Calculated properties

crystal, symmetry, theory, result
rubidium yttrium telluride (RbYTe2), P-3m1, HSE06, calculated direct gap E_g^dir 2.47 eV
cesium mercury platinum selenide (Cs2HgPt2Se4), Fmmm, HSEsol, calculated direct gap E_g^dir 1.52 eV; D_calc 7.04 g/cm^3; formation energy with respect to competing phases 94 meV atom⁻¹